Calculated properties

compound	space group	case	theory	density [g/cm³]	cohesive energy [eV/atom]	states at Fermi level [per eV per atom]
TlBiSe2	I41/amd	no spin	r²SCAN	8.09	2.75	0.173